Relaxed structures from a DFT study of Se on Si's site at the 30° Shockley partial in Si (Fd-3m)

They can include metastable forms and reference structures, such as a clean host or a free molecule. Learned potentials proposed many of the starting structures, and made any amorphous part.

The defect in the dipole's cell (SeSi575, charge +1, net moment 1 μB), relaxed in r2SCAN:
576
Lattice="20.5541 -18.8822 0.9265 19.5229 18.8822 -0.7957 0 0 15.3992" pbc="T T T"
Si 11.993 9.028 -0.316
Si 27.569 9.818 -0.271
Si 16.5 5.887 -0.151
Si 25.381 6.672 -0.172
Si 25.362 9.02 -0.184
Si 14.233 9.81 -0.204
Si 14.26 12.178 -0.183
Si 16.55 3.531 -0.083
Si 23.225 3.53 -0.066
Si 23.172 5.882 -0.123
Si 18.725 6.666 -0.122
Si 18.707 9.023 -0.139
Si 20.93 9.806 -0.135
Si 20.941 12.162 -0.108
Si 16.503 12.95 -0.117
Si 23.16 12.948 -0.133
Si 23.196 15.305 -0.069
Si 21.017 2.74 -0.043
Si 16.563 15.308 -0.043
Si 18.805 16.105 -0.02
Si 12.379 -0.411 0.141
Si 18.917 -0.398 0.083
Si 14.55 0.389 0.069
Si 21.123 0.386 0.064
Si 12.422 -2.779 0.266
Si 25.751 -2.751 0.268
Si 28.087 -6.662 0.409
Si 10.289 -6.036 0.433
Si 10.284 -3.727 0.435
Si 30.324 -5.846 0.513
Si 30.337 -3.455 0.477
Si 8.05 -6.73 0.551
Si 5.878 -2.771 0.668
Si 32.605 -2.718 0.834
Si 5.954 -0.391 0.842
Si 3.791 0.411 0.932
Si 39.553 -0.409 1.059
Si 37.362 0.397 1.113
Si 4.066 2.765 1.159
Si 6.334 3.53 1.242
Si 32.811 -0.377 1.283
Si 6.377 5.894 1.319
Si 33.117 3.616 1.44
Si 33.135 5.953 1.481
Si 8.626 6.647 1.519
Si 28.693 6.727 1.616
Si 28.686 9.064 1.632
Si 10.876 9.837 1.582
Si 9.185 -0.624 1.716
Si 10.95 2.694 1.681
Si 30.915 2.874 1.68
Si 13.136 5.878 1.682
Si 26.499 5.903 1.746
Si 15.359 9.027 1.734
Si 13.174 3.515 1.763
Si 26.537 3.552 1.814
Si 19.841 5.881 1.812
Si 15.367 6.666 1.758
Si 22.058 6.665 1.802
Si 22.037 9.017 1.787
Si 17.591 9.806 1.782
Si 24.253 9.8 1.751
Si 24.254 12.149 1.774
Si 17.612 12.164 1.809
Si 19.84 12.95 1.827
Si 17.679 2.744 1.865
Si 24.342 2.747 1.864
Si 19.896 3.527 1.871
Si 19.893 15.307 1.896
Si 22.117 16.106 1.88
Si 15.597 -0.4 2.042
Si 22.259 -0.402 1.99
Si 28.83 -0.383 2.006
Si 11.245 0.367 2.037
Si 17.802 0.391 2.005
Si 24.458 0.394 1.967
Si 17.97 -16.116 2.095
Si 20.195 -15.319 2.076
Si 20.241 -12.962 2.149
Si 20.175 -3.536 2.116
Si 15.725 -2.753 2.129
Si 22.392 -2.754 2.125
Si 15.824 -12.154 2.204
Si 22.471 -12.179 2.167
Si 15.823 -9.806 2.229
Si 22.486 -9.819 2.197
Si 18.039 -9.025 2.192
Si 24.719 -9.042 2.246
Si 18.015 -6.672 2.18
Si 24.706 -6.68 2.226
Si 13.571 -5.904 2.242
Si 20.232 -5.89 2.172
Si 13.527 -3.551 2.192
Si 26.898 -3.531 2.232
Si 11.387 -9.062 2.348
Si 26.938 -5.894 2.307
Si 9.17 -2.884 2.326
Si 29.122 -2.712 2.323
Si 30.893 0.616 2.289
Si 29.201 -9.853 2.405
Si 11.375 -6.724 2.37
Si 31.453 -6.663 2.471
Si 6.942 -5.954 2.494
Si 6.96 -3.616 2.542
Si 33.702 -5.91 2.66
Si 33.752 -3.546 2.737
Si 7.253 0.365 2.696
Si 36.019 -2.777 2.814
Si 2.729 -0.408 2.85
Si 0.544 0.4 2.897
Si 36.295 -0.422 3.028
Si 34.132 0.384 3.115
Si 7.477 2.705 3.151
Si 34.206 2.765 3.307
Si 32.028 6.722 3.424
Si 9.747 3.432 3.537
Si 9.752 5.823 3.478
Si 29.787 6.032 3.544
Si 11.994 9.026 3.535
Si 29.79 3.724 3.559
Si 11.988 6.646 3.58
Si 14.233 9.807 3.648
Si 27.575 9.825 3.579
Si 14.318 2.736 3.73
Si 27.654 2.77 3.732
Si 16.494 5.884 3.702
Si 23.177 5.886 3.726
Si 18.721 6.665 3.73
Si 25.386 6.679 3.678
Si 18.707 9.022 3.712
Si 25.366 9.029 3.667
Si 20.931 9.807 3.716
Si 14.26 12.173 3.668
Si 20.946 12.164 3.742
Si 16.501 12.947 3.736
Si 23.168 12.951 3.716
Si 21.022 2.743 3.807
Si 16.543 3.526 3.77
Si 23.229 3.533 3.785
Si 16.559 15.305 3.809
Si 23.216 15.309 3.779
Si 18.797 16.103 3.834
Si 18.948 -0.396 3.924
Si 25.522 -0.399 3.929
Si 21.149 0.39 3.908
Si 27.694 0.404 3.89
Si 21.283 -16.115 3.992
Si 16.888 -15.312 4.042
Si 23.523 -15.32 4.019
Si 19.055 -2.749 4.03
Si 12.227 -0.427 4.047
Si 14.44 0.387 3.95
Si 16.92 -12.956 4.109
Si 23.577 -12.962 4.094
Si 19.14 -12.17 4.083
Si 19.146 -9.814 4.113
Si 21.37 -9.033 4.119
Si 21.349 -6.677 4.105
Si 16.903 -5.891 4.106
Si 23.575 -5.898 4.135
Si 16.848 -3.539 4.054
Si 23.521 -3.542 4.071
Si 12.416 -2.773 4.123
Si 25.74 -2.746 4.116
Si 25.819 -12.188 4.161
Si 12.509 -9.829 4.243
Si 25.844 -9.82 4.184
Si 14.714 -9.026 4.163
Si 14.693 -6.677 4.155
Si 28.084 -9.042 4.302
Si 28.092 -6.662 4.257
Si 10.244 -5.911 4.291
Si 10.225 -3.551 4.299
Si 30.347 -3.456 4.302
Si 8.043 -6.715 4.403
Si 30.331 -5.844 4.356
Si 5.919 -2.794 4.513
Si 6.13 -0.431 4.636
Si 32.634 -2.738 4.653
Si 3.921 0.391 4.745
Si 30.942 0.617 4.755
Si 39.523 -0.411 4.938
Si 32.998 -0.408 5.009
Si 37.344 0.398 4.989
Si 4.084 2.755 5.002
Si 6.347 3.519 5.077
Si 33.138 3.618 5.249
Si 6.385 5.887 5.161
Si 33.144 5.955 5.321
Si 30.937 2.877 5.385
Si 8.631 6.644 5.365
Si 10.876 9.838 5.431
Si 10.922 2.68 5.546
Si 13.127 5.869 5.536
Si 28.682 6.751 5.489
Si 28.682 9.08 5.497
Si 13.158 3.501 5.618
Si 26.496 5.903 5.599
Si 15.361 6.66 5.611
Si 15.356 9.024 5.587
Si 22.037 9.017 5.638
Si 17.59 9.804 5.634
Si 24.252 9.799 5.603
Si 24.25 12.147 5.631
Si 28.997 -0.35 5.74
Si 17.683 2.746 5.713
Si 24.342 2.747 5.717
Si 19.898 3.528 5.721
Si 26.54 3.548 5.654
Si 19.843 5.882 5.661
Si 22.059 6.665 5.651
Si 17.613 12.163 5.659
Si 19.842 12.951 5.676
Si 19.897 15.308 5.743
Si 22.124 16.107 5.724
Si 15.631 -0.4 5.85
Si 17.826 0.394 5.83
Si 24.431 0.394 5.84
Si 17.968 -16.115 5.946
Si 20.192 -15.315 5.93
Si 22.239 -0.402 5.861
Si 20.24 -12.958 6.001
Si 22.469 -12.172 6.019
Si 15.83 -12.15 6.047
Si 22.488 -9.813 6.048
Si 18.041 -9.023 6.043
Si 18.014 -6.671 6.034
Si 20.231 -5.89 6.024
Si 13.534 -3.553 6.041
Si 20.173 -3.536 5.968
Si 15.731 -2.753 5.971
Si 22.389 -2.754 5.977
Si 11.09 0.348 5.988
Si 15.825 -9.802 6.078
Si 24.722 -9.033 6.097
Si 24.715 -6.67 6.074
Si 13.576 -5.905 6.084
Si 26.918 -3.51 6.07
Si 29.153 -2.687 6.145
Si 11.387 -9.06 6.171
Si 11.379 -6.725 6.17
Si 26.949 -5.878 6.151
Si 29.202 -9.855 6.253
Si 31.45 -6.662 6.318
Si 9.144 -2.874 6.306
Si 6.936 -5.959 6.356
Si 6.944 -3.622 6.426
Si 33.699 -5.912 6.511
Si 33.749 -3.55 6.582
Si 7.091 0.394 6.65
Si 36.01 -2.775 6.666
Si 2.773 -0.405 6.659
Si 0.578 0.398 6.724
Si 36.231 -0.415 6.893
Si 9.142 -0.621 6.961
Si 34.055 0.408 6.965
Si 7.448 2.724 7.021
Si 34.184 2.774 7.143
Si 9.745 5.83 7.333
Si 32.028 6.731 7.261
Si 9.732 3.441 7.394
Si 29.834 3.617 7.355
Si 29.815 5.958 7.364
Si 11.984 6.649 7.431
Si 11.993 9.03 7.384
Si 27.568 9.822 7.439
Si 25.381 6.672 7.528
Si 25.362 9.021 7.518
Si 14.232 9.81 7.5
Si 14.259 12.179 7.52
Si 14.33 2.736 7.577
Si 27.67 2.764 7.568
Si 16.55 3.532 7.618
Si 23.225 3.531 7.634
Si 16.499 5.888 7.551
Si 23.172 5.883 7.579
Si 18.724 6.667 7.579
Si 18.707 9.023 7.563
Si 20.93 9.806 7.567
Si 20.94 12.163 7.595
Si 23.159 12.949 7.569
Si 16.502 12.951 7.585
Si 23.195 15.305 7.634
Si 25.617 -0.391 7.737
Si 27.834 0.411 7.671
Si 21.018 2.741 7.659
Si 16.561 15.31 7.657
Si 18.803 16.105 7.683
Si 21.29 -16.116 7.838
Si 12.379 -0.411 7.841
Si 18.916 -0.397 7.787
Si 14.55 0.389 7.77
Si 21.121 0.387 7.77
Si 16.877 -15.313 7.889
Si 23.53 -15.324 7.861
Si 23.581 -12.964 7.939
Si 19.137 -12.171 7.934
Si 16.841 -3.535 7.906
Si 23.531 -3.536 7.917
Si 19.049 -2.75 7.882
Si 16.916 -12.956 7.956
Si 25.824 -12.194 8.006
Si 19.148 -9.814 7.963
Si 25.845 -9.825 8.031
Si 14.71 -9.027 8.012
Si 21.372 -9.031 7.969
Si 14.684 -6.678 8.008
Si 21.355 -6.674 7.954
Si 16.895 -5.889 7.957
Si 23.581 -5.893 7.983
Si 12.422 -2.778 7.966
Si 25.755 -2.741 7.955
Si 12.496 -9.809 8.09
Si 28.084 -9.043 8.15
Si 28.089 -6.662 8.103
Si 10.289 -6.035 8.135
Si 10.284 -3.726 8.136
Si 30.336 -3.452 8.139
Si 30.326 -5.842 8.204
Si 8.049 -6.727 8.258
Si 5.878 -2.773 8.371
Si 32.615 -2.748 8.498
Si 5.952 -0.392 8.548
Si 3.788 0.41 8.64
Si 32.906 -0.412 8.837
Si 39.543 -0.409 8.777
Si 37.347 0.395 8.825
Si 4.065 2.764 8.862
Si 6.333 3.53 8.943
Si 30.859 0.612 9.007
Si 6.377 5.895 9.019
Si 33.132 3.62 9.096
Si 33.139 5.956 9.162
Si 8.626 6.648 9.219
Si 30.926 2.894 9.276
Si 28.7 6.714 9.312
Si 28.69 9.054 9.339
Si 10.875 9.84 9.282
Si 9.186 -0.624 9.416
Si 10.95 2.694 9.381
Si 13.136 5.879 9.382
Si 26.504 5.897 9.442
Si 15.357 9.03 9.437
Si 13.173 3.516 9.463
Si 26.548 3.543 9.49
Si 19.842 5.88 9.513
Si 15.366 6.668 9.46
Si 22.058 6.664 9.503
Si 22.038 9.017 9.489
Si 17.59 9.808 9.484
Si 24.253 9.799 9.452
Si 24.255 12.148 9.476
Si 17.609 12.167 9.512
Si 19.838 12.952 9.529
Si 24.479 0.392 9.649
Si 17.679 2.743 9.565
Si 24.35 2.745 9.559
Si 19.896 3.526 9.572
Si 19.889 15.309 9.599
Si 22.114 16.106 9.583
Si 15.596 -0.4 9.744
Si 22.274 -0.401 9.689
Si 28.895 -0.391 9.659
Si 11.246 0.368 9.738
Si 17.801 0.391 9.707
Si 17.964 -16.117 9.79
Si 20.191 -15.32 9.777
Si 20.239 -12.962 9.849
Si 20.178 -3.535 9.815
Si 15.725 -2.754 9.829
Si 22.396 -2.753 9.822
Si 15.827 -12.152 9.895
Si 22.47 -12.178 9.867
Si 15.824 -9.804 9.925
Si 22.487 -9.818 9.897
Si 18.04 -9.024 9.891
Si 24.72 -9.04 9.945
Si 18.016 -6.671 9.879
Si 24.71 -6.677 9.923
Si 13.571 -5.906 9.942
Si 20.234 -5.889 9.871
Si 13.527 -3.552 9.893
Si 26.905 -3.525 9.919
Si 11.388 -9.065 10.047
Si 26.942 -5.89 10
Si 9.17 -2.884 10.027
Si 29.138 -2.717 9.998
Si 29.2 -9.851 10.104
Si 11.376 -6.727 10.071
Si 31.449 -6.658 10.166
Si 6.943 -5.956 10.2
Si 6.962 -3.617 10.245
Si 33.696 -5.903 10.364
Si 33.744 -3.533 10.431
Si 7.256 0.366 10.396
Si 36.009 -2.773 10.514
Si 2.719 -0.407 10.558
Si 0.53 0.4 10.61
Si 36.228 -0.412 10.738
Si 34.037 0.41 10.786
Si 7.478 2.706 10.851
Si 34.185 2.776 10.985
Si 32.031 6.707 11.113
Si 9.748 3.433 11.237
Si 29.803 3.649 11.219
Si 9.752 5.825 11.178
Si 29.804 5.98 11.233
Si 11.993 9.03 11.234
Si 11.987 6.648 11.28
Si 14.23 9.813 11.35
Si 27.581 9.812 11.285
Si 14.317 2.736 11.43
Si 27.647 2.772 11.427
Si 16.494 5.883 11.401
Si 23.18 5.883 11.426
Si 18.72 6.665 11.429
Si 25.391 6.674 11.374
Si 18.707 9.022 11.411
Si 25.368 9.024 11.366
Si 20.93 9.807 11.416
Si 14.254 12.183 11.372
Si 20.946 12.164 11.442
Si 16.496 12.954 11.437
Si 23.168 12.95 11.416
Si 21.025 2.741 11.505
Si 16.543 3.526 11.469
Si 23.233 3.529 11.48
Si 16.549 15.314 11.513
Si 23.216 15.308 11.478
Si 18.788 16.106 11.536
Si 18.954 -0.397 11.624
Si 25.555 -0.402 11.612
Si 21.157 0.388 11.605
Si 27.741 0.413 11.55
Si 21.277 -16.115 11.693
Si 16.88 -15.316 11.738
Si 23.519 -15.321 11.72
Si 19.055 -2.751 11.729
Si 12.226 -0.429 11.747
Si 14.439 0.386 11.65
Si 16.912 -12.958 11.805
Si 23.576 -12.961 11.795
Si 19.135 -12.173 11.782
Si 19.144 -9.816 11.813
Si 21.369 -9.034 11.818
Si 21.35 -6.677 11.804
Si 16.902 -5.894 11.805
Si 23.577 -5.898 11.833
Si 16.847 -3.541 11.754
Si 23.524 -3.542 11.769
Si 12.416 -2.775 11.823
Si 25.748 -2.749 11.806
Si 25.819 -12.187 11.861
Si 12.508 -9.84 11.941
Si 25.843 -9.819 11.884
Si 14.713 -9.033 11.862
Si 14.692 -6.682 11.855
Si 28.084 -9.04 12.001
Si 28.09 -6.659 11.954
Si 10.245 -5.914 11.991
Si 10.226 -3.554 11.999
Si 30.332 -3.454 11.992
Si 8.046 -6.724 12.107
Si 30.33 -5.846 12.058
Si 5.919 -2.792 12.212
Si 6.133 -0.43 12.335
Si 32.609 -2.739 12.361
Si 3.925 0.392 12.442
Si 39.482 -0.407 12.644
Si 32.998 -0.405 12.744
Si 37.283 0.4 12.705
Se 30.848 0.607 12.667
Si 4.084 2.756 12.7
Si 6.347 3.52 12.776
Si 6.385 5.888 12.86
Si 33.153 3.597 12.961
Si 33.128 5.946 13.025
Si 30.92 2.953 13.133
Si 8.631 6.646 13.064
Si 10.875 9.84 13.132
Si 10.923 2.68 13.245
Si 13.127 5.869 13.235
Si 28.702 6.705 13.191
Si 28.692 9.047 13.196
Si 13.158 3.501 13.317
Si 26.499 5.9 13.298
Si 15.36 6.66 13.309
Si 22.06 6.663 13.348
Si 15.356 9.024 13.284
Si 22.037 9.016 13.336
Si 17.589 9.804 13.332
Si 24.252 9.797 13.3
Si 24.251 12.145 13.328
Si 17.684 2.744 13.411
Si 24.341 2.744 13.415
Si 19.899 3.527 13.418
Si 26.536 3.549 13.351
Si 19.844 5.881 13.359
Si 17.612 12.164 13.356
Si 19.842 12.951 13.373
Si 19.896 15.309 13.44
Si 22.123 16.107 13.421
Si 15.631 -0.401 13.548
Si 28.819 -0.404 13.516
Si 17.826 0.392 13.527
Si 24.455 0.391 13.531
Si 17.951 -16.115 13.649
Si 20.182 -15.318 13.631
Si 22.253 -0.404 13.556
Si 20.235 -12.96 13.701
Si 15.822 -12.164 13.748
Si 22.466 -12.173 13.719
Si 22.487 -9.813 13.747
Si 18.036 -9.03 13.743
Si 18.011 -6.676 13.733
Si 20.229 -5.893 13.723
Si 13.533 -3.557 13.74
Si 20.174 -3.538 13.667
Si 15.73 -2.755 13.67
Si 22.391 -2.756 13.675
Si 11.091 0.348 13.687
Si 15.818 -9.812 13.778
Si 24.722 -9.033 13.797
Si 24.714 -6.668 13.775
Si 13.576 -5.91 13.784
Si 26.906 -3.509 13.773
Si 11.389 -9.071 13.87
Si 11.379 -6.733 13.87
Si 26.951 -5.881 13.852
Si 29.164 -2.72 13.869
Si 29.201 -9.853 13.953
Si 31.447 -6.659 14.024
Si 9.144 -2.874 14.004
Si 6.937 -5.959 14.053
Si 6.944 -3.622 14.123
Si 33.691 -5.898 14.216
Si 33.733 -3.526 14.305
Si 2.773 -0.405 14.35
Si 7.095 0.395 14.347
Si 35.998 -2.769 14.374
Si 0.578 0.399 14.411
Si 36.159 -0.406 14.622
Si 9.143 -0.621 14.66
Si 7.45 2.725 14.72
Si 33.954 0.428 14.759
Si 34.172 2.787 14.88
Si 9.746 5.83 15.032
Si 32.028 6.719 14.975
Si 9.733 3.442 15.093
Si 29.827 3.565 15.139
Si 29.824 5.926 15.091
Si 11.984 6.648 15.13
Si 14.331 2.736 15.275
Si 27.638 2.775 15.281
Si 27.79 0.43 15.448
Si 21.288 -16.116 15.535
Si 25.592 -0.404 15.458
Si 16.873 -15.314 15.599
Si 23.53 -15.324 15.559
Si 23.581 -12.964 15.637
Si 19.133 -12.173 15.635
Si 16.84 -3.537 15.605
Si 23.525 -3.54 15.619
Si 19.048 -2.751 15.581
Si 16.91 -12.957 15.662
Si 25.824 -12.194 15.705
Si 19.145 -9.816 15.663
Si 25.844 -9.825 15.731
Si 14.708 -9.033 15.714
Si 21.369 -9.033 15.669
Si 14.682 -6.683 15.707
Si 21.352 -6.676 15.654
Si 16.893 -5.891 15.657
Si 23.579 -5.896 15.684
Si 12.493 -9.816 15.793
Si 28.083 -9.043 15.85
